Compound & Case & Theory & Remark & IE from the bulk valence band edge (two-face mean) [eV] \\
\hline
unsupported 8-cation-layer HfO2 (011) slab cleaved from the monoclinic P21/c phase & clean surface & HSE06 on r2SCAN+rVV10 geometries & this method missed its lab check; the k-mesh can miss a band edge & 7.02 \\
unsupported 12-cation-layer Hf0.5Zr0.5O2 (112) slab cleaved from the tetragonal P42/nmc phase & indices in the a, b, c = 3.6, 3.6, 5.2 Å setting, Hf/Zr alternating plane by plane, adsorbate-free & r2SCAN+rVV10 & the same calculation in HSE06 missed its lab check; it may have no barrier to the lower form; only metastable; the k-mesh can miss a band edge & 7.26 \\
unsupported 8-cation-layer ZrO2 (111) slab cleaved from the monoclinic P21/c phase & O → 2 F substitution, 4 per 49 Å² on each side & one-shot HSE06 on r2SCAN+rVV10 orbitals and geometries & this method missed its lab check; the k-mesh can miss a band edge & 10.52 \\